First-principles data

Task: estimate the DFT-PBEsol result for a (010) slab of orthorhombic Hf3P2 (Pnma, #62) (3.6 Å film).
Answer: surface energy 2.19 J/m^2

Task: estimate the DFT (LDA) result for a (010) slab of orthorhombic NiYC2 (Amm2, #38) (9.0 Å film) (remark: doubtful: it includes the strain energy of another functional's geometry).
Answer: surface energy 2.55 J/m^2

Q: What does DFT-PBEsol give for a (110) slab of orthorhombic AlGa2Sb3 (C2221, #20) (17.4 Å film)?
A: The surface energy is 0.83 J/m^2.

Q: What does DFT-PBE give for a (110) slab of B2 nickel monoaluminide (6.1 Å film) (remark: doubtful: it includes the strain energy of another functional's geometry)?
A: The surface energy is 1.54 J/m^2.

Q: What does AM05 give for a (100) slab of monoclinic CaBa2B2O6 (C2/m, #12) (8.4 Å film) (remark: doubtful: it includes the strain energy of another functional's geometry)?
A: The surface energy is 0.93 J/m^2.

Task: estimate the DFT-PBEsol result for a (100) slab of monoclinic Cu3KS2 (C2/m, #12) (13.2 Å film).
Answer: surface energy 0.50 J/m^2

Task: estimate the DFT (r2SCAN) result for the (11-20) surface of AlBN2 (P3m1) (7.1 Å film).
Answer: surface energy 0.95 J/m^2

Q: What does PW91 give for a (11-20) slab of hexagonal Fe3Mn (P-6m2, #187) (6.1 Å film) (remark: doubtful: it includes the strain energy of another functional's geometry)?
A: The surface energy is 3.94 J/m^2.

Q: What does PET-OMat-S (machine-learned potential) give for a (100) slab of monoclinic Sn2HgAu9 (C2, #5) (8.7 Å film)?
A: The surface energy is 0.41 J/m^2.

Q: What does DFT-PBEsol give for a (0001) slab of beta-moly disilicide (8.8 Å film)?
A: The surface energy is 2.31 J/m^2.

Task: estimate the PW91 result for the (001) surface of MgZr2O5 (Cmcm) (15.6 Å film) (remark: doubtful: it includes the strain energy of another functional's geometry).
Answer: surface energy 1.43 J/m^2

Task: estimate the DFT (r2SCAN) result for a (110) slab of orthorhombic dilithium metasilicate (Cmc21, #36) (4.7 Å film).
Answer: surface energy 1.10 J/m^2